HSE06 hybrid DFT predicts that monoclinic Li2MgCrRe2B6P12 (Cm) has a volume per atom of 13.3 Å³ per atom.
r2SCAN meta-GGA gives cubic LiMoO2 (F-43m) a κL along the highest-κ direction at 300 K (r2SCAN, BTE) of 12.73 W/mK.
HSE06 hybrid DFT gives tetragonal PdPtSe2 (P42/m) a calculated band gap Eg of 0.62 eV.
r2SCAN meta-GGA predicts that HgCd2ZnSb4 (Pc) has a magnetic moment of 0.00 μB/atom.
Boltzmann equation in r²SCAN gives orthorhombic Be2PN3 (Imm2) (temperature: 300) a mean phonon thermal conductivity at 300 K calculated with the r2SCAN functional of 192.0 W/mK, a lattice thermal conductivity along the least conductive direction at 300 K (BTE, r2SCAN) of 139.35 W/mK, a κL,max/κL,min at 300 K (r2SCAN, BTE) of 2.10, an average phonon broadening relative to mode frequency at 300 K from the BTE with the r2SCAN functional of 0.17 % and a fraction of the phonon thermal conductivity carried by interband tunneling at 300 K (r2SCAN BTE) of 0.17 %.
HSE06 hybrid DFT predicts that rhombohedral AgCuSc2Te4 (R3m) has a magnetic moment of 0.00 μB/atom.
HSE06+D3 predicts that trigonal PbSn2S6 (P-31m) has a calculated band gap Eg of 1.19 eV.
r²SCAN+rVV10 predicts that tetragonal CaSnBi2 (I-42d) has a mass density of 6.21 g/cc, an E_coh per atom of 2.90 eV atom⁻¹ and an electronic density of states at the Fermi level N(EF) of 0.003 per eV per atom.
r2SCAN meta-GGA predicts that tetragonal ordered Mg0.8Cd0.2S (310) (I4/m) has an E_surf of 0.46 J/m^2.
r2SCAN meta-GGA gives triclinic Cd2ZnGaSi2As5S (112) (P1) an E_surf of 0.66 J/m^2.
r2SCAN meta-GGA predicts that tetragonal TiGe2O6 (P42/mnm) has a mass density of 5.48 g/cc, an energy relative to competing phases of 33 meV/atom and an E_coh per atom of 5.53 eV atom⁻¹.
Boltzmann equation in PET-MAD, on a structure that the potential relaxed and DFT didn't predicts that K3Na2LiP18 (P1) (temperature: 300) has a Tr(κL)/3 at 300 K (BTE, ML interatomic potential) of 0.28 W/mK, a lattice thermal conductivity along the most conductive direction at 300 K from the Boltzmann transport equation with a machine-learned potential of 0.31 W/mK, a phonon thermal conductivity κph in the direction where it is lowest, from the Boltzmann equation with an ML potential at 300 K of 0.25 W/mK, a ratio of maximum to minimum directional lattice thermal conductivity at 300 K from the Boltzmann transport equation with a machine learning interatomic potential of 1.27, a mean phonon thermal conductivity κph at 300 K for isotopically pure material (Boltzmann transport, machine-learned force field) of 0.28 W/mK and an average phonon linewidth-to-frequency ratio at 300 K from the Boltzmann transport equation with a machine-learned interatomic potential of 7.35 %.
r²SCAN+rVV10 gives AgVS2 (Cm) (remark: the magnetic order is undecided) a magnetic moment of 0.50 μB/atom.
G0W0 from r²SCAN, with spin-orbit coupling where it matters, at 300 K predicts that rhombohedral Pb2CdGeTe4 (R-3m) (start: r²SCAN, carriers: holes) has a G0W0 hole density-of-states effective mass of 0.49 m_0.
HSE06 hybrid DFT predicts that tetragonal Cu2BeGeS4 (I-4) has a calculated band gap Eg of 2.20 eV.
r²SCAN+rVV10 predicts that orthorhombic SrBe2B (001) (Cmmm) has an E_surf of 0.63 J/m^2.